Simulation summary

Formula  Symmetry  System  Method  Result
ZrTi2C2  R-3m  -  DFT (LDA)  bulk modulus B_0 158 GPa
Cu2Sb-type MnAlGe  P4/nmm  (001) surface  DFT (r2SCAN)  E_vac − E_F 4.65 eV
Mn4Ru3Ga2  P-1  (110) surface  DFT (r2SCAN)  E_surf 2.03 J m-2
Ni5S8  F-43m  -  DFT (PBEsol)  modulus of rigidity 33 GPa; elastic modulus 87 GPa